Computed values

Within r2SCAN+U, Mn3VF8 (Cmmm, orthorhombic) is found to have a density of 3.90 g/cm³ and an energy above competing phases of 1 meV/atom.
Within r2SCAN+rVV10, Na2Ba2OTe2 (P4/nmm, tetragonal) is found to have a density of 4.49 g/cm³, an energy above competing phases of 29 meV/atom and a cohesive energy of 3.97 eV/atom.
Within r2SCAN, Cs3MgH5 (I4/mcm, tetragonal) is found to have a density of 3.22 g/cm³, an energy above competing phases of -4 meV/atom and a cohesive energy of 2.03 eV/atom.
Within HSE06, CsPdBr3 (Pm-3m, cubic) is found to have a density of 5.42 g/cm³.
Within r2SCAN+rVV10, CsCdAuTe2 (Cmme, orthorhombic) is found to have a density of 6.49 g/cm³, an energy above competing phases of 5 meV/atom and a cohesive energy of 2.87 eV/atom.
Pa3Pt2Si4 (P-62m) was studied in r2SCAN, where its density equals 11.47 g/cm³, its cohesive energy equals 6.36 eV/atom and its states at Fermi level equals 0.817 per eV per atom.
Within r2SCAN, CaMn2O4 (Fdd2) is found to have a density of 4.29 g/cm³, an energy above competing phases of 38 meV/atom and a cohesive energy of 5.30 eV/atom. Experimentally, CaMn2O4 (marokite, Pbcm) has a density of 4.64 g/cm³ (measured specific gravity).
zinc blende indium mononitride was studied in r2SCAN+rVV10, where its density equals 6.91 g/cm³, its energy above competing phases equals 13 meV/atom and its cohesive energy equals 3.86 eV/atom. Experiment gives InN (F-43m) a density of 6.97 g/cm³ (cubic, X-ray). Experiment gives InN (P63mc) a cohesive energy of 3.86 eV per atom (heats of formation).
cupric ferrite (R3m, rhombohedral) was studied in r2SCAN, where its density equals 5.45 g/cm³, its cohesive energy equals 4.86 eV/atom and its states at Fermi level equals 0.40 per eV per atom. When CuFe2O4 (spinel) is measured, the density is 5.42 g/cm³ (293 K).
Within PBE, caesium iodide (F-43m, cubic) is found to have a density of 2.58 g/cm³, an energy above competing phases of 89 meV/atom and a cohesive energy of 2.50 eV/atom. Experiment gives CsI (CsCl type, Pm-3m) a density of 4.5 g/cm³ (single crystal). Experiment gives CsI (bcc, Pm-3m) a cohesive energy of 2.67 eV per atom.
Within r2SCAN+rVV10, sodium azide (I4/mcm, tetragonal) is found to have a density of 2.23 g/cm³, an energy above competing phases of 12 meV/atom and a cohesive energy of 4.04 eV/atom. As measured, NaN3 (hexagonal, R-3m) has a density of 1.846 g/cm³ (293 K).
Within r2SCAN+D4, PH3 (Pnma) is found to have a density of 1.03 g/cm³ and an energy above competing phases of -20 meV/atom. Measurements on PH3 (phase not stated) find a density of 0.896 g/cm³ (103 K).